Q: What does r²SCAN+D3(BJ) give for C3H3IN2O3 [P21/m, no. 11] (P = 3 GPa)?
A: The longest distance from H to its first shell of neighbours is 1.088 Å and the change in volume is -15.76 %.

Q: What does r²SCAN+D3(BJ) give for C3H5AuClN [P21/m, no. 11] (P = 0.5 GPa)?
A: The longest distance from H to its first shell of neighbours is 1.093 Å and the change in volume is -3.799 %.